Calculated properties

CaYMn2O6 in Pmn21 / r2SCAN+U / Y 4d orbital occupancy per atom 1.2 / barycentre of the filled part of the Y 4d band referenced to the Fermi energy -4.26 eV / Mn 3d orbital occupancy per atom 4.9 / barycentre of the filled part of the Mn 3d band referenced to the Fermi energy -4.69 eV / O 2p orbital occupancy per atom 5.1 / barycentre of the filled part of the O 2p band referenced to the Fermi energy -3.79 eV
rhombohedral O6PaRb8 in No. 148 / r2SCAN+rVV10 / Rb 4p orbital occupancy per atom 5.9 / barycentre of the filled part of the Rb 4p band referenced to the Fermi energy -11.73 eV / Pa 6d orbital occupancy per atom 1.7 / barycentre of the filled part of the Pa 6d band referenced to the Fermi energy -2.68 eV / Pa 5f orbital occupancy per atom 1.5 / barycentre of the filled part of the Pa 5f band referenced to the Fermi energy -1.76 eV